Simulation summary

compound, method, remark, S(products) − S(reactants) at 298 K and 1 bar [J/(mol K)], change in zero-point energy on reaction [kJ/mol]
"Rh(CH2CHCH2)(CO)2 + HI → RhH(CH2CHCH2)I(CO)2 (gas phase, oxidative addition)", ωB97X-D3(BJ), the path may end in a higher isomer of the product, -158.1, 14.4
exchange reaction HfF4(g) + Al(CH3)3(g) → Hf(CH3)F3(g) + Al(CH3)2F(g), ωB97X-D3(BJ), -, 22.7, -0.3
"Pt(CH3)2(CO) + HCl → PtH(CH3)2Cl(CO) (gas phase, oxidative addition)", ωB97X-D3(BJ), "a species has a lower, rearranged form", -141.4, 11.6
gas-phase oxidative addition CoCp(CO) + NH3 → CoH(NH2)Cp(CO), ωB97X-D3(BJ), -, -163.1, 4.7